Q: What does r²SCAN give for Li2CoGa8 (P4/mmm)?
A: The net transport spin polarization along the majority-spin direction is 0.00 %, the lowest Drude plasma frequency in any crystal direction is 5.00 eV, the maximum plasma frequency over all directions is 6.95 eV, the ρ × λ is 11.4 10⁻¹⁶ Ω m², the resistivity–mean free path product along the most favorable axis is 9.6 10⁻¹⁶ Ω m² and the ρ × λ (worst-case axis) is 18.3 10⁻¹⁶ Ω m².

Task: estimate the r²SCAN result for MoRu2 (No. 12).
Answer: net transport spin polarization along the majority-spin direction 0.00 %, lowest Drude plasma frequency in any crystal direction 4.98 eV, maximum plasma frequency over all directions 6.33 eV, ρ × λ 8.1 10⁻¹⁶ Ω m², resistivity–mean free path product along the most favorable axis 6.4 10⁻¹⁶ Ω m² and ρ × λ (worst-case axis) 10.3 10⁻¹⁶ Ω m²

Task: estimate the r²SCAN result for HfRu (No. 227).
Answer: net transport spin polarization along the majority-spin direction -3 %, lowest Drude plasma frequency in any crystal direction 5.99 eV, maximum plasma frequency over all directions 5.99 eV, ρ × λ 8.4 10⁻¹⁶ Ω m², resistivity–mean free path product along the most favorable axis 8.4 10⁻¹⁶ Ω m² and ρ × λ (worst-case axis) 8.4 10⁻¹⁶ Ω m²

Q: What does r²SCAN give for PtTe2 (P-3m1)?
A: The net transport spin polarization along the majority-spin direction is 0.00 %, the lowest Drude plasma frequency in any crystal direction is 4.13 eV, the maximum plasma frequency over all directions is 4.57 eV, the ρ × λ is 18.3 10⁻¹⁶ Ω m², the resistivity–mean free path product along the most favorable axis is 18.1 10⁻¹⁶ Ω m² and the ρ × λ (worst-case axis) is 18.9 10⁻¹⁶ Ω m².

Task: estimate the r²SCAN result for LaNb2O6 (C2/m).
Answer: net transport spin polarization along the majority-spin direction 0.00 %, lowest Drude plasma frequency in any crystal direction 0.09 eV, maximum plasma frequency over all directions 3.73 eV, ρ × λ 60.1 10⁻¹⁶ Ω m², resistivity–mean free path product along the most favorable axis 20.7 10⁻¹⁶ Ω m² and Fermi velocity (RMS average) 5.79 10⁵ m/s

Q: What does r²SCAN give for NNi2Zr4 (No. 227)?
A: The net transport spin polarization along the majority-spin direction is 0.00 %, the lowest Drude plasma frequency in any crystal direction is 1.90 eV, the maximum plasma frequency over all directions is 1.90 eV, the ρ × λ is 28.2 10⁻¹⁶ Ω m², the resistivity–mean free path product along the most favorable axis is 28.2 10⁻¹⁶ Ω m² and the ρ × λ (worst-case axis) is 28.2 10⁻¹⁶ Ω m².

Q: What does r²SCAN give for Al10Fe2Y (No. 63)?
A: The net transport spin polarization along the majority-spin direction is 0.00 %, the lowest Drude plasma frequency in any crystal direction is 1.01 eV, the maximum plasma frequency over all directions is 1.96 eV, the ρ × λ is 50.0 10⁻¹⁶ Ω m², the resistivity–mean free path product along the most favorable axis is 32.6 10⁻¹⁶ Ω m² and the ρ × λ (worst-case axis) is 95.8 10⁻¹⁶ Ω m².

Q: What does r2SCAN+rVV10 give for CaO4Ti2 (No. 63)?
A: The net transport spin polarization along the majority-spin direction is 0.00 %, the Fermi velocity (RMS average) is 2.06 10⁵ m/s, the lowest Drude plasma frequency in any crystal direction is 1.00 eV, the ρ × λ is 28.1 10⁻¹⁶ Ω m², the resistivity–mean free path product along the most favorable axis is 17.6 10⁻¹⁶ Ω m² and the ρ × λ (worst-case axis) is 75.5 10⁻¹⁶ Ω m².

Q: What does r²SCAN give for AuCaMg (No. 62)?
A: The net transport spin polarization along the majority-spin direction is 0.00 %, the lowest Drude plasma frequency in any crystal direction is 4.12 eV, the maximum plasma frequency over all directions is 4.77 eV, the ρ × λ is 16.5 10⁻¹⁶ Ω m², the resistivity–mean free path product along the most favorable axis is 13.7 10⁻¹⁶ Ω m² and the ρ × λ (worst-case axis) is 20.9 10⁻¹⁶ Ω m².

Task: estimate the r²SCAN result for Si3Y2 (No. 44).
Answer: net transport spin polarization along the majority-spin direction 0.00 %, lowest Drude plasma frequency in any crystal direction 1.88 eV, maximum plasma frequency over all directions 2.91 eV, ρ × λ 38.1 10⁻¹⁶ Ω m², resistivity–mean free path product along the most favorable axis 28.3 10⁻¹⁶ Ω m² and ρ × λ (worst-case axis) 64.1 10⁻¹⁶ Ω m²

Task: estimate the r²SCAN result for GaSb3Ta2 (No. 115).
Answer: net transport spin polarization along the majority-spin direction 0.00 %, lowest Drude plasma frequency in any crystal direction 1.75 eV, maximum plasma frequency over all directions 2.13 eV, ρ × λ 44.2 10⁻¹⁶ Ω m², resistivity–mean free path product along the most favorable axis 37.8 10⁻¹⁶ Ω m² and ρ × λ (worst-case axis) 66.8 10⁻¹⁶ Ω m²

Q: What does r²SCAN give for Sc3CoC4 (Immm)?
A: The net transport spin polarization along the majority-spin direction is 0.00 %, the lowest Drude plasma frequency in any crystal direction is 1.29 eV, the maximum plasma frequency over all directions is 2.64 eV, the ρ × λ is 30.6 10⁻¹⁶ Ω m², the resistivity–mean free path product along the most favorable axis is 20.2 10⁻¹⁶ Ω m² and the ρ × λ (worst-case axis) is 74.3 10⁻¹⁶ Ω m².

Task: estimate the r2SCAN+rVV10 result for BaBi2Pb2 (No. 139).
Answer: net transport spin polarization along the majority-spin direction 0.00 %, Fermi velocity (RMS average) 6.87 10⁵ m/s, lowest Drude plasma frequency in any crystal direction 3.56 eV, ρ × λ 21.2 10⁻¹⁶ Ω m², resistivity–mean free path product along the most favorable axis 17.0 10⁻¹⁶ Ω m² and ρ × λ (worst-case axis) 24.1 10⁻¹⁶ Ω m²

Q: What does r²SCAN give for Ba5I4In (No. 87)?
A: The net transport spin polarization along the majority-spin direction is 0.00 %, the lowest Drude plasma frequency in any crystal direction is 1.63 eV, the maximum plasma frequency over all directions is 2.08 eV, the ρ × λ is 64.0 10⁻¹⁶ Ω m², the resistivity–mean free path product along the most favorable axis is 49.9 10⁻¹⁶ Ω m² and the ρ × λ (worst-case axis) is 74.6 10⁻¹⁶ Ω m².

Q: What does r²SCAN give for B4MoTi3 (No. 6)?
A: The net transport spin polarization along the majority-spin direction is 0.00 %, the lowest Drude plasma frequency in any crystal direction is 2.59 eV, the maximum plasma frequency over all directions is 4.81 eV, the ρ × λ is 14.9 10⁻¹⁶ Ω m², the resistivity–mean free path product along the most favorable axis is 8.6 10⁻¹⁶ Ω m² and the ρ × λ (worst-case axis) is 27.4 10⁻¹⁶ Ω m².

Q: What does r²SCAN give for CuGa4Zn (No. 51)?
A: The net transport spin polarization along the majority-spin direction is 0.00 %, the lowest Drude plasma frequency in any crystal direction is 5.82 eV, the maximum plasma frequency over all directions is 8.20 eV, the ρ × λ is 10.8 10⁻¹⁶ Ω m², the resistivity–mean free path product along the most favorable axis is 8.8 10⁻¹⁶ Ω m² and the ρ × λ (worst-case axis) is 14.6 10⁻¹⁶ Ω m².